First-principles data

| Crystal | Symmetry | System | Method | Remark | Result |
|---|---|---|---|---|---|
| In3Al2As4Sb | Imm2 | - | PET-OMAD-S (machine-learned potential) | - | E_form -0.23 eV/atom |
| W3MoSe4Te4 | P-6m2 | neutral Se vacancy (next to 3 Mo), 48-atom cell, from the pure elements | rVV10 | - | defect formation energy 3.21 eV |
| zirconium ditelluride (010) surface | C2/m | 7.7 Å film | DFT-PBEsol | - | E_vac − EF 4.68 eV |
| Cd3Se2Te (010) surface | Imm2 | 19.8 Å film | r2SCAN+SOC | - | ionization potential (IP) 5.50 eV |
| Ti2MoAl3 | - | slab model of the (100) surface, about 8 Å thick (on the ordered crystal's own axes), with Si for the outermost Al | DFT-HSE06 | - | E_vac − EF 3.68 eV |
| potassium nitrite (010) surface | P2_1/c | 9.5 Å film | DFT-PBEsol | - | E_surf 0.21 J m⁻² |
| Si5C7 | Pm | Al at the Si position (site 5 of 5), 1 in 20 | DFT-r2SCAN | - | lattice parameter a 5.321 Å; unit-cell parameter b 3.017 Å; unit-cell parameter c 7.479 Å; average bond length at the dopant site (3 nearest neighbors) 1.937 Å; ΔV_atom/V_atom 0.307 % |
| NbTi2Te5Se | Cm | - | r2SCAN+SOC | doubtful: it includes the strain energy of another functional's geometry | mixing enthalpy with respect to C2/m NbTi2Te6 and C2/m NbTi2Se6 -0.654 meV per atom |